First-principles data

Within r²SCAN+rVV10, the AlN(0001) surface precovered with 3/4 ML OH and 1/4 ML H2O atop Al, with 4.0 HF per nm² then adsorbed (periodic surface cell, 1.00 nm² in area) (remark: a rebuilt layer, which a real surface needn't reach; the polar slab has an unscreened field; the starting surface has a lower form) is found to have a mean Bader charge (added F bonded to 1 Al) of -0.89 e and a mean F-Al bond length (added F bonded to 1 Al) of 1.685 Å.
Within r²SCAN+rVV10, initially bare α-Al2O3(1-102), after replacing 4.1 O per nm² by S (periodic surface cell, 1.22 nm² in area) is found to have a mean Bader charge (added S bonded to 2 Al) of -1.54 e and a mean S-Al bond length (added S bonded to 2 Al) of 2.251 Å.
Within r²SCAN+rVV10, initially bare Rh(100), after adsorbing 3.5 I per nm² (1.15 nm² cell) (remark: its electronic state is in doubt; r2SCAN+rVV10's magnetism here may be an artefact) is found to have a mean Bader charge (added I bonded to 4 Rh) of -0.08 e and a mean I-Rh bond length (added I bonded to 4 Rh) of 2.692 Å.
restructured low-cristobalite SiO2(101) carrying NH2, after uptake of 3.7 HCl nm⁻² (periodic surface cell, 1.63 nm² in area) was studied in r²SCAN+rVV10 (remark: the surface is metastable, as it has a lower form), where its mean Bader charge (added Cl held by hydrogen bonds alone) equals -0.78 e.
the Mo(211) surface carrying 8.3 adsorbed sulfur atoms per nm², with no termination before adsorption (periodic surface cell, 0.97 nm² in area) was studied in r²SCAN+rVV10 (remark: a rebuilt layer, which a real surface needn't reach; r2SCAN+rVV10's magnetism here may be an artefact), where its mean Bader charge (added S bonded to 3 Mo) equals -0.81 e and its mean S-Mo bond length (added S bonded to 3 Mo) equals 2.407 Å.
Within r²SCAN+rVV10, Ge(100)-(2×1):Cl (one Cl per dimer atom) with 6.3 O per nm² adsorbed (periodic surface cell, 1.28 nm² in area) (remark: a rebuilt layer, which a real surface needn't reach) is found to have a mean Bader charge (added O bonded to 2 Ge, with at least one of those over 0.6 Å above it) of -1.28 e and a mean O-Ge bond length (added O bonded to 2 Ge, with at least one of those over 0.6 Å above it) of 1.780 Å.
a rearranged form of amorphous InGaZnO4 with OH, after adsorbing 5.2 HCl per nm² (1.16 nm² cell) was studied in r²SCAN+rVV10 (remark: a rebuilt layer, which a real surface needn't reach; one patch of a glass that a learned potential made), where its mean Bader charge (added Cl bonded to 1 Zn) equals -0.66 e and its mean Cl-Zn bond length (added Cl bonded to 1 Zn) equals 2.194 Å.
a rearranged form of bare C54-TiSi2(001), after adsorbing 11.5 F per nm² (1.57 nm² cell) was studied in r²SCAN+rVV10 (remark: a rebuilt layer, which a real surface needn't reach), where its mean Bader charge (added F bonded to 1 Si) equals -0.85 e and its mean F-Si bond length (added F bonded to 1 Si) equals 1.578 Å.
initially bare Si0.5Ge0.5(100), with buckled dimers (p(2×2)), after adsorbing 19.6 O per nm² (1.23 nm² cell) was studied in r²SCAN+rVV10 (remark: a rebuilt layer, which a real surface needn't reach; one random arrangement of the alloy), where its mean Bader charge (added O bonded to 2 Si) equals -1.69 e and its mean O-Si bond length (added O bonded to 2 Si) equals 1.628 Å.
the pristine monoclinic WO3(001) slab after swapping 1.8 O atoms per nm² for 2 F atoms each (periodic surface cell, 1.08 nm² in area) was studied in r²SCAN+rVV10, where its mean Bader charge (added F bonded to 1 W) equals -0.61 e and its mean F-W bond length (added F bonded to 1 W) equals 1.866 Å.
Within r²SCAN+rVV10, the Si(111) surface with every top-layer Si capped by one OH, after 0.9 OH per nm² are exchanged for Cl (periodic surface cell, 1.15 nm² in area) is found to have a mean Bader charge (added Cl bonded to 1 Si) of -0.78 e and a mean Cl-Si bond length (added Cl bonded to 1 Si) of 2.109 Å.
a restructured bare (001) surface of monoclinic ZrO2 following uptake of 8.4 HCl per nm² (periodic surface cell, 1.07 nm² in area) was studied in r²SCAN+rVV10 (remark: a rebuilt layer, which a real surface needn't reach), where its mean Bader charge (added Cl bonded to 1 Zr) equals -0.65 e and its mean Cl-Zr bond length (added Cl bonded to 1 Zr) equals 2.465 Å.
β-Si3N4(0001) with 6.0 OH and 6.0 NH per nm², after adsorbing 4.0 HF per nm² (1.50 nm² cell) was studied in r²SCAN+rVV10 (remark: a rebuilt layer, which a real surface needn't reach; the starting surface has a lower form), where its mean Bader charge (added F bonded to 1 Si) equals -0.88 e and its mean F-Si bond length (added F bonded to 1 Si) equals 1.592 Å.
the Au(111) surface carrying 10.3 adsorbed chlorine atoms per nm², with no termination before adsorption (periodic surface cell, 0.87 nm² in area) was studied in r²SCAN+rVV10 (remark: a rebuilt layer, which a real surface needn't reach), where its mean Bader charge (added Cl bonded to 2 Au) equals -0.35 e and its mean Cl-Au bond length (added Cl bonded to 2 Au) equals 2.491 Å.
Within r²SCAN+rVV10, GaN(0001) with 75% of the surface Ga atoms terminated by OH and 25% by H2O, after replacement of 8.6 OH/nm² with Br (periodic surface cell, 1.05 nm² in area) (remark: a rebuilt layer, which a real surface needn't reach; the polar slab has an unscreened field; the starting surface has a lower form) is found to have a mean Bader charge (added Br bonded to 1 Ga) of -0.52 e and a mean Br-Ga bond length (added Br bonded to 1 Ga) of 2.318 Å.
Within r²SCAN+rVV10, GeO2(110) (rutile, initially clean) + 5.6 HF(ads) per nm² (periodic surface cell, 1.07 nm² in area) (remark: sensitive to the slab's thickness) is found to have a mean Bader charge (added H bonded to 1 O) of 0.66 e and a mean H-O bond length (added H bonded to 1 O) of 0.991 Å.